Calculated properties

Q: What does r2SCAN on HSE06 geometries give for an interstitial F atom complexed with Hf-site Ba in monoclinic hafnia (P2$_1$/c, monoclinic) (charge 0, spin 1/2, about C1 symmetry, nucleus: Hf with 7 O at 2.05 to 2.26 Å, 2.23 Å from the atom with the most spin) (remark: a lower, rearranged state exists; the isotropic part lacks core polarization)?
A: The ¹⁷⁷Hf Fermi contact hyperfine interaction is -12.5 MHz and the ¹⁷⁷Hf anisotropic hyperfine parameter b (A∥ = a + 2b) is -0.44 MHz.

Q: What does HSE06 give for interstitial O near the interface of Al2SiO5 on GaN(0001) (5.4 Å into the GaN from interface 2, the N face, (000-1), of GaN against Al2SiO5, bonded to 4 Ga at charge +2, bonded to 3 Ga at charge -2) (remark: one site in one model)?
A: The net spin moment of the cell at charge 0 is 0.00 Bohr magnetons, the nearest-neighbour distance of the O atom (O–N), q = 0 is 1.435 Å and the intrinsic atomic orbital (IAO) partial charge of O in charge state 0 is -0.51 e.

Q: What does HSE06//r2SCAN+rVV10 give for the removal of one surface atom as GeF4(g) on previously adsorbate-free (110) face of rutile-structure GeO$_2$ in which 2 fluorine atoms take the place of each of 3.7 oxygen atoms per nm² (cell area 1.07 nm²) (remark: not checked against measurements; an upper bound; sensitive to the slab's thickness)?
A: The E$_{removal}$ (easiest site found, any ligands from the surface) is 2.75 eV.

Q: What does HSE06 give for Zn-site W in MgZnO$_2$ (Pmc2$_1$, orthorhombic) (ordered alloy)?
A: The E$_{ZPL}$ (hole capture, initial charge +2) is 2.02 eV, the lattice relaxation energy for hole capture by the +2 charge state is 1.13 eV, the mean phonon energy ħω for hole capture at q = +2 is 76 meV, the lower limit of the Huang-Rhys parameter for hole capture at q = +2 is 14.8, the classical barrier height E$_b$ for nonradiative h⁺ capture at q = +2 is 0.17 eV and the PL peak position for radiative hole capture by the +2 charge state is 0.88 eV.

Q: What does optB88-vdW//rev-vdW-DF2 give for CH3O adsorbed on Ir(111) precovered with 2.5 Me-amd per nm² (1.61 nm² cell, Me-amd: N,N'-dimethylacetamidinate) (remark: the same calculation in rev-vdW-DF2 missed its lab check on clean surfaces; the clean surface's cell may differ in width)?
A: The ΔE$_{ads}$ relative to the clean surface (positive = weaker adsorption) is -0.10 eV.

Q: What does HSE06 give for Si-site Ni in 4H-silicon carbide (P6$_3$mc, hexagonal) (4H structure, defect on Si_h with net charge -2 and 2 unpaired electrons) (remark: from a small supercell, whose images affect the defect strongly)?
A: The radial distance R of the 3 nearest C atoms from Ni is 2.00 Å, the radial force constant k$_r$ between Ni and each of its 3 nearest C neighbours is 7.9 eV/Å², the 4th shortest Ni–C interatomic distance is 2.02 Å and the Ni–C stretching force constant for the 4th nearest C atom is 6.3 eV/Å².

Task: estimate the r²SCAN result for interstitial O near the interface of amorphous Al2O3 on amorphous SiO2 (0.9 Å into the amorphous Al2O3 from interface 2, bonded to 4 Al at charge +2, bonded to 4 Al at charge -2) (remark: one site in one model; the glass itself may hold the carrier; the defect moves or rebonds away from this site; the same calculation in HSE06 missed its lab check).
Answer: E$_t$ − E$_v$ (0/-2), a-Al$_2$O$_3$ 0.53 eV

Task: estimate the rev-vdW-DF2 result for one layer of AlTe, isostructural with monolayer GaSe, placed on one polar layer of α-In$_2$Se$_3$ (GaSe-structured AlTe on the sixfold side of the polar layer, 1×1 on 1×1 cells, polar layer strained to fit, its dipole pointing away from AlTe) (remark: not checked against measurements; sensitive to the choice of valence shells).
Answer: interlayer adhesion energy 18.36 meV Å⁻² and perpendicular distance between facing atomic planes of neighbouring layers 3.080 Å

Task: estimate the r2SCAN on r2SCAN+rVV10 geometries result for the reaction Si-N + HCl → Si-Cl + H-N of one molecule with one Si-N bond in amorphous Hf2Si2O5N2 (at one 1.7 Å bond picked for a low transition state, with the attacked Si bonded to 3 O and 1 N, and the leaving N to 2 Si and 2 Hf at angles of 88°, 121° and 142° to the bond) (remark: not checked against measurements; a learned potential made the glass; the search is unsure in glasses with a metal).
Answer: energy of the unreacted molecule adjacent to the bond vs. the isolated molecule and guest-free glass 0.58 eV

Q: What does r2SCAN+rVV10 on rev-vdW-DF2 geometries give for an ordered monolayer of the amine C4H11N (R-NH2 → RNH2*, R = butyl) on bare NiAl(110) (4.33 molecules per nm², 1 per cell) (remark: this kind of calculation missed its lab check; such changes were mostly too negative)?
A: The work function shift relative to the uncoated surface is -3.04 eV.

Task: estimate the PBEsol result for a 2-atom In cluster on CH$_3$-terminated Si(111), with one CH$_3$ per top-layer Si atom (most stable structure located, not reacted with the substrate) (remark: the same calculation in r2SCAN+rVV10 missed its lab check).
Answer: E$_b$/n relative to isolated adatoms (positive = attractive) 0.67 eV, detachment energy of one atom to an isolated adatom 1.33 eV and cohesive energy per atom of the adsorbed cluster, including its bonding to the surface, vs. free atoms (positive = bound) 0.89 eV

Task: estimate the r2SCAN-D4//ωB97X-D3(BJ) result for the reactant complex of the gas-phase ligand exchange SiF2(CH3)2 + Al(CH3)3 → SiF(CH3)3 + Al(CH3)2F (singlet) (remark: not checked against measurements).
Answer: relative enthalpy ΔH at 298 K (isolated reactants taken as zero) -42.0 kJ mol⁻¹

Q: What does r²SCAN give for an O atom (neighbours Zn at 1.93 Å (which has 4 O), Ga at 1.96 Å (4 O), In at 2.14 Å (5 O), In at 2.58 Å (6 O); 2.04 Å from the defect) at an O vacancy with one H 3.9 Å away (charge -1; as H on metal; the missing O was bonded to 1 In, 2 Ga and 1 Zn; the metals nearest to the vacant site are Ga at 1.8 Å, In at 2.0 Å, In at 2.2 Å, Zn at 2.5 Å and In at 3.2 Å) in amorphous In-Ga-Zn-O (In:Ga:Zn = 1:2:1) (remark: such values missed their lab check; a learned potential made the glass; the structure isn't a minimum in HSE06; metals trap two of the electrons, and in HSE06 such forms are almost never as stable as charge +1)?
A: The C_Q (e²qQ/h) of ¹⁷O is 3.63 MHz and the quadrupole asymmetry parameter η is 0.62.

Q: What does RPBE//r2SCAN+rVV10 give for the etch step ClF3(g) → ClF2 (on 1 O) + F (on 1 Sn) (ClF3 breaking its Cl-F bond) on clean (110) face of SnO$_2$ in the tetragonal rutile structure (in-plane cell area of 1.29 nm²) (remark: not checked against measurements; sensitive to the slab's thickness)?
A: The pre-reaction adsorption energy (negative = favorable) is -0.17 eV and the reaction energy from separated reactants to product is -1.33 eV.

Q: What does r²SCAN give for a hydroxyl's H at interstitial H (charge +1) in amorphous In-Ga-Zn oxide (In:Ga:Zn = 10:1:1) (remark: such values missed their lab check, which had only other elements; a learned potential made the glass; some sites aren't minima in HSE06; some sites include a lasting rearrangement of the glass)?
A: The size of the quadrupole coupling C_Q of ²H, mean over the 13 sites where its O is bonded to 3 In is 0.233 MHz.

Q: What does ωB97X-D3(BJ) give for the reactant complex of the gas-phase ligand exchange Cu(iPr-amd) + BCl3 → CuCl + BCl2N(C(CH3)(NCH(CH3)2))(CH(CH3)2) (singlet; iPr-amd: N,N'-diisopropylacetamidinate)?
A: The ΔS(298 K, 1 bar) relative to separated reactants is -173.4 J/(mol K), the bond length d_Cu–B of the additional bond between the two reacting species is 2.07 Å, the bond order (Mayer) of the additional Cu···B bonding interaction between the reactants is 0.44 and the overall charge on the first reactant's atoms by Hirshfeld (stockholder) partitioning is 0.13 e.

Q: What does PBE0-D3(BJ)/SMD//B3LYP-D4 give for the Si-Si bond of Si(OH)-Si at a corner of an H-terminated ten-atom silicon cluster (a (111) surface model), oxidized by H$_2$O$_2$ in the presence of HF in water (nonconcerted oxidation, 3 additional explicit H₂O, 1 M preformed etchant complex) (remark: this method missed its lab check)?
A: The ΔG$_{RC}$ relative to isolated reactants (T = 25 °C) is 14.2 kJ mol⁻¹, the relative Gibbs free energy of TS1 (Si-O bond forming and 3 H transfers, 25 °C, separated reactants set to zero) is 94.5 kJ mol⁻¹, the Gibbs free energy of the intermediate (adduct) relative to the separated reactants at 25 °C is 88.1 kJ mol⁻¹, the relative Gibbs energy of TS2 at 25 °C (forming Si–O, breaking Si–Si and O–O, 3 H transfers, separated reactants = 0) is 96.3 kJ mol⁻¹ and the free energy of the product complex with respect to the isolated reactants at 25 °C is -466.7 kJ mol⁻¹.

Q: What does HSE06 on r2SCAN geometries give for a Zn atom (bonded to 4 O at 1.93 to 2.10 Å) in amorphous In-Zn oxide (In:Zn = 1:3) (defect-free, quenched sample 7) (remark: such values missed their lab check; a learned potential made the glass)?
A: The ⁶⁷Zn quadrupolar coupling constant C_Q is -23.7 MHz.

Q: What does ωB97M-V/SMD//B3LYP-D4 give for the SiF$_3$-N(SiH$_3$)$_2$ + H$_3$O⁺ acid hydrolysis reaction in water (Si–N cleavage, silicon nitride cluster model) (1 additional explicit water molecule(s), 1 M etchant, competing associative route other than the lowest path found) (remark: this method missed its lab check; with so few waters the barrier may be far off; ωB97M-V's Si-N barriers are far below those from measured etch rates)?
A: The ΔG‡(25 °C, largest rise from reactants or any earlier minimum) is 91.9 kJ mol⁻¹.

Q: What does r2SCAN on HSE06 geometries give for Al-site Zr complexed with N-site C in w-aluminum nitride (charge +1, spin 1/2, about C3v symmetry, nucleus: C with 3 Al at 1.97 Å and 1 Zr at 2.10 Å, part of the defect and with the most spin) (remark: in a test radical the isotropic part was over 25% off the all-electron value)?
A: The ¹³C Fermi contact term a is 93.6 MHz and the dipolar ¹³C hyperfine coupling constant T (A∥ = a$_{iso}$ + 2T) is 60.0 MHz.

Task: estimate the r²SCAN result for Zr on Si's site in WSi2 (I4/mmm) (remark: not checked against measurements; may not be converged with the cell's size).
Answer: heat of solution of zirconium (references: bulk Zr and bulk Si) 2.36 eV

Q: What does r²SCAN give for In_Si + H near the HfO$_2$/Si(001) interface (interface 1 (HfO$_2$ on the upper Si(001) face), 3.0 Å into the Si) (remark: one site in one model; its depth differs with its charge; not checked against measurements)?
A: The E$_{bind}$ (E$_F$ at Si VBM, relative to interstitial H at 7.9 Å depth in Si, positive = bound) is 1.81 eV, the energy required to move the bound H to an interstitial site 7.9 Å into the Si when the Fermi level lies at mid-gap of Si is 2.03 eV and the energy gained on trapping H from an interstitial site 7.9 Å deep in the Si with E$_F$ at the bottom of the Si conduction band is 1.65 eV.

Q: What does PBE0-D3(BJ)/SMD//B3LYP-D4 give for the aqueous cleavage of the Ge-Ge bond of Ge(OH)2-Ge on an edge of a ten-atom cage cut from germanium and capped with H, as on a (100) face (a cluster model of germanium) by OH⁻ (extra explicit waters: 3, etchant: 1 M, mechanism: associative) (remark: this method missed its lab check)?
A: The free energy of the product complex with respect to the isolated reactants at 25 °C is 26.2 kJ mol⁻¹.

Q: What does HISS give for interstitial O in amorphous In-Ga-Zn oxide (In:Ga:Zn = 5:1:3) (at a site where it rests at charge 0 as a peroxide ion, with O bonded to Zn at 1.97 Å, In at 2.35 Å, and O bonded to In at 2.11 Å, In at 2.16 Å) (remark: a learned potential made the glass; not checked against measurements, and a related check on crystals missed; a single hole may be bound too weakly; one site in one model)?
A: The effective electron–electron correlation energy U is -0.80 eV.